compound	space group	system	method	remark	result
InAu3Sn3	R-3	-	r2SCAN+SOC	-	density of states within about 0.4 eV of the Fermi level 0.409 states/eV per atom
La6CoZn2	P-62m	neutral Co interstitial, 27-atom cell	DFT-LDA	-	density of states within about 0.4 eV of the Fermi level 1.080 states/eV per atom
AgAu5Pd2	No. 55	neutral missing Au atom (v_{Au}) (site 2 of 3), calculated in a cell of 32 atoms	DFT-LDA	-	density of states within about 0.4 eV of the Fermi level 0.413 states/eV per atom
ZrGa2-type Al2Ti	-	In substitutional on Ti (In_{Ti}), 1 of 12 replaced	MVS	-	density of states within about 0.4 eV of the Fermi level 0.438 states/eV per atom
SrYPb6	Fm-3m	-	DFT (PBEsol)	doubtful	density of states within about 0.4 eV of the Fermi level 0.445 states/eV per atom
ordered Ca4As2.5P0.5	No. 82	Ge substitutional on As (Ge_{As}) (site 1 of 2), 1 of 10 replaced	DFT-LDA	-	density of states within about 0.4 eV of the Fermi level 0.481 states/eV per atom
Ga3Cu4AgY2	No. 115	neutral Ga-on-Y antisite (Ga_{Y}), calculated in a cell of 30 atoms	r2SCAN meta-GGA	-	density of states within about 0.4 eV of the Fermi level 0.464 states/eV per atom
BaInP	P4/nmm	-	r2SCAN meta-GGA	-	density of states within about 0.4 eV of the Fermi level 0.251 states/eV per atom; elastic constant C11 57.84 GPa; elastic constant C12 25.71 GPa; elastic constant C13 9.34 GPa; elastic constant C33 88.07 GPa; elastic constant C44 -0.01 GPa
Ga2Sc6N	No. 225	Al substitutional on Ga (Al_{Ga}), 1 of 8 replaced	DFT (PBEsol)	-	density of states within about 0.4 eV of the Fermi level 0.831 states/eV per atom
SnCdS2	No. 123	Ga substitutional on Sn (Ga_{Sn}), 1 of 8 replaced	HSE06 hybrid DFT	-	density of states within about 0.4 eV of the Fermi level 0.137 states/eV per atom
Fe5Ga3N	No. 107	-	r2SCAN meta-GGA	-	density of states within about 0.4 eV of the Fermi level 0.671 states/eV per atom; spin polarisation near the Fermi level -39.38 %; largest spin moment on one atom 2.240 μB
Ti4SiC2Sb	No. 187	neutral missing C atom (v_{C}), calculated in a cell of 32 atoms	MS-B86bl	-	density of states within about 0.4 eV of the Fermi level 0.556 states/eV per atom